compound & space group & case & functional & remark & result \\
\hline
amorphous Al3O3N & - & one triplet O2 molecule, at one cell's lowest site, centred 2.18 Å from the nearest atom of the undisturbed glass, closest contact O to Al 2.16 Å & r²SCAN on r²SCAN+rVV10 geometries & not checked against measurements; a learned potential made the glass; the search can miss sites where the gas takes an electron or reacts; the gas is partly an ion, which semilocal DFT favours; another electronic state may be lower & gas insertion energy E$_{ins}$ (w.r.t. the free gas, negative for binding) 1.42 eV \\
N2 Ta1 Ti1 & I4$_{1}$/amd & Nb on the Ti site (NbTi), chemically ordered alloy & RPBE on r²SCAN geometries & not checked against measurements & solution energy of Nb relative to bulk Nb and bulk Ti 1.67 eV \\
Ir & Fm-3m & substitutional Sc (ScIr) & DFT (r2SCAN) & not checked against measurements & E$_{sol}$(Sc) vs. bulk Sc -2.45 eV \\
an extra V atom in amorphous Si3N4 & - & charge +2, Fermi level at mid-gap, mean over cells' lowest sites & r²SCAN+rVV10 on r²SCAN geometries & not checked against measurements; a learned potential made the glass; the guest binds to a flaw of the glass in some cells & solution energy with bulk vanadium as the reference state 0.79 eV; solution energy relative to a free vanadium atom -4.13 eV \\
interstitially incorporated In in amorphous NbN & - & largest interstitial voids as initial sites, relaxed, arithmetic mean over sites & DFT (r2SCAN) & not checked against measurements; a learned potential made the glass; an estimate, as the glass settled further at some sites; the glass settled further at some sites & solution energy with bulk indium as the reference state 1.70 eV \\
isolated La atom dissolved interstitially in an amorphous Si-rich SiN:H dielectric (H atomic fraction 13%) & - & net charge +2, Fermi energy at midgap, cell average over ground-state sites & r²SCAN+rVV10 on r²SCAN geometries & not checked against measurements; the glass is a bond-switching model; charge or spin leaves the guest in some cells & solution energy with bulk lanthanum as the reference state -0.37 eV; solution energy relative to a free lanthanum atom -4.59 eV \\
N1 Ta1 & P-6m2 & interstitial Cl atom ($\mathrm{Cl_{i}}$), most stable configuration, Cl on the site of a displaced N atom, 6 Ta and 4 N neighboring Cl, host N left off lattice positions, relative to Cl$_{2}$ gas & PBEsol on rescaled r²SCAN geometries & not checked against measurements; the small cell strains the interstitial, raising its energy & energy of solution ΔE$_{sol}$ (ZPE not included) 8.89 eV; ZPE-corrected solution energy (ZPE from r2SCAN) 8.95 eV \\
Mo1 P1 & P-6m2 & Si on the Mo site (SiMo), chemical potentials bounded by the elemental phases or spontaneous vacancy formation, competing compounds not considered & RPBE on r²SCAN geometries & not checked against measurements & solution energy of Si under Mo-rich conditions, relative to bulk Si 3.70 eV; solution energy of Si under P-rich conditions, relative to bulk Si 2.45 eV \\
an extra Co atom in amorphous HfAl2O5 & - & charge +3, Fermi level at mid-gap, mean over cells' lowest sites & DD-PBE0 on r²SCAN geometries & not checked against measurements; a learned potential made the glass & solution energy relative to a free cobalt atom -2.46 eV \\
Mo1 N1 & Pnma & Fe on the N site (FeN) & DFT (r2SCAN) & not checked against measurements; the perfect host can distort, which makes this less sure & Fe impurity formation energy, referenced to bulk Fe and N$_{2}$ 5.75 eV \\
Ti & P63/mmc & interstitial Li & RPBE on r²SCAN geometries & not checked against measurements & E$_{sol}$(Li) vs. bulk Li 2.73 eV \\
Pt & Fm-3m & interstitial S atom ($\mathrm{S_{i}}$), most favorable site, S 4-fold coordinated to Pt, μ_S referenced to H$_{2}$S consumed and H$_{2}$ formed & DFT (r2SCAN) & not checked against measurements; run without spin, though r2SCAN would give the crystal moments; the small cell strains the interstitial, raising its energy & energy of solution ΔE$_{sol}$ (ZPE not included) 2.65 eV; zero-point-corrected energy of solution ΔE$_{sol}$ 2.60 eV \\
Ta2C & P-3m1 & O trapped at a vacancy of C, O next to 6 Ta, including the vacancy's formation, O taken from O2 gas, removed C referred to the pure element & RPBE on rescaled r²SCAN geometries & not checked against measurements & energy of solution ΔE$_{sol}$ (ZPE not included) -0.74 eV; ZPE-corrected solution energy (ZPE from r2SCAN) -0.71 eV \\
Ti2N & P42/mnm & Zr on Ti's site & PBEsol on r²SCAN geometries & not checked against measurements & solution energy of Zr relative to bulk Zr and bulk Ti 0.59 eV \\
C1 Ti1 & Fm-3m & O trapped at a vacancy of Ti, O in V_Ti (5 Ti, 2 C nearby), displaced host C, solution energy with vacancy formation, O from H$_{2}$O, H$_{2}$ released, μ_Ti = elemental Ti & r²SCAN+rVV10 on rescaled r²SCAN geometries & not checked against measurements & energy of solution ΔE$_{sol}$ (ZPE not included) 3.87 eV; ZPE-corrected solution energy (ZPE from r2SCAN) 3.65 eV \\
Al1 N1 Ti2 & P6$_{3}$/mmc & interstitial C atom ($\mathrm{C_{i}}$), most stable site, C replaces N and kicks it off its lattice site, C bonded to 6 Ti, displaced N off-lattice, C from CH$_{4}$ releasing H$_{2}$ & PBEsol on rescaled r²SCAN geometries & not checked against measurements; the lowest interstitial has a host atom off its site, which may take a high barrier to reach; in the undisturbed crystal it would dissolve less, bind to vacancies more strongly and perhaps move faster & energy of solution ΔE$_{sol}$ (ZPE not included) 1.93 eV; ZPE-corrected solution energy (ZPE from r2SCAN) 1.40 eV \\
Ir1 Si1 & Pnma & Zn on the Si site (ZnSi), chemical potentials bounded by the elemental phases or spontaneous vacancy formation, competing compounds not considered & RPBE on r²SCAN geometries & not checked against measurements & solution energy of Zn under Ir-rich conditions, relative to bulk Zn 0.30 eV; solution energy of Zn under Si-rich conditions, relative to bulk Zn 1.62 eV \\
Ni1 Si2 & Fm-3m & Ta on the Si site (TaSi), chemical potentials bounded by the elemental phases or spontaneous vacancy formation, competing compounds not considered & DFT (r2SCAN) & not checked against measurements & solution energy of Ta under Ni-rich conditions, relative to bulk Ta 0.64 eV; solution energy of Ta under Si-rich conditions, relative to bulk Ta 0.81 eV \\
interstitially incorporated Rh in amorphous Si$_{2}$N$_{2}$O & - & net charge +2, Fermi energy at midgap, cell average over ground-state sites & PBEsol on r²SCAN geometries & not checked against measurements; a learned potential made the glass; the guest binds to a flaw of the glass in some cells & solution energy with bulk rhodium as the reference state 4.96 eV; solution energy relative to a free rhodium atom -1.71 eV \\
interstitially incorporated Li in amorphous W$_{2}$C & - & largest interstitial voids as initial sites, relaxed, arithmetic mean over sites & RPBE on r²SCAN geometries & not checked against measurements; a learned potential made the glass; the glass settled further at some sites & solution energy with bulk lithium as the reference state -0.02 eV \\
Si2 Ta1 & P6$_{2}$22 & interstitial Fe atom ($\mathrm{Fe_{i}}$) & PBEsol on r²SCAN geometries & not checked against measurements & E$_{sol}$(Fe) vs. bulk Fe 1.43 eV \\
interstitially incorporated Rh in amorphous CaMgSi$_{2}$O$_{6}$ & - & defect charge 0, energetically preferred site of each cell, arithmetic mean over cells & DFT (r2SCAN) & not checked against measurements; a learned potential made the glass & solution energy with bulk rhodium as the reference state 2.92 eV; solution energy relative to a free rhodium atom -2.49 eV \\
Ta$_{2}$O$_{5}$ in the amorphous state & - & one triplet O2 molecule, guest in the most stable position of one cell, its centre 2.25 Å from the nearest atom of the empty glass, nearest guest–host pair O–O at 2.41 Å & r²SCAN+rVV10 & not checked against measurements; a learned potential made the glass; the search can miss sites where the gas takes an electron or reacts & gas insertion energy E$_{ins}$ (w.r.t. the free gas, negative for binding) 0.37 eV; zero-point energy (ZPE) contribution to the energy of solution 0.05 eV \\
Al2 Pt1 & Fm-3m & Re on the Pt site (RePt) & RPBE on r²SCAN geometries & not checked against measurements & solution energy of Re relative to bulk Re and bulk Pt 3.37 eV \\